AgZrIn (space group P6₃/mmc), in the MgZrAg lattice | DFT-LDA | near-Fermi-level density of states (DOS, window half-width ≈ 0.2 eV): 0.710 states/eV per atom